## Zr2Ru3NiSiGe2 [Pm]
LAK results
remark: doubtful: it includes the strain energy of another functional's geometry
energy of mixing from Zr2Ru3NiSi3 and Zr2Ru3NiGe3 in the Amm2 structure: 7.348 meV/atom